{"formula": "cubic NaLi₃F₄", "sg": "Pm-3m, no. 221", "xc": "PET-OMat-S+D3(BJ) (machine-learned potential)", "energy of mixing from LiF and NaF in the Fm-3m structure [meV/atom]": 79.54}
{"formula": "Na5Li3F8", "sg": "I4/mmm", "xc": "PBEsol", "remark": "doubtful: the cell and its end members may not have kept one structure", "energy of mixing from LiF and NaF in the Fm-3m structure [meV/atom]": 61.87}
{"formula": "NaLi7F8", "sg": "Fm-3m", "xc": "PBEsol", "energy of mixing from LiF and NaF in the Fm-3m structure [meV/atom]": 31.53}
{"formula": "cubic Na₃LiF₄", "sg": "Pm-3m, no. 221", "xc": "PBEsol", "remark": "doubtful: the cell and its end members may not have kept one structure", "energy of mixing from LiF and NaF in the Fm-3m structure [meV/atom]": 48.84}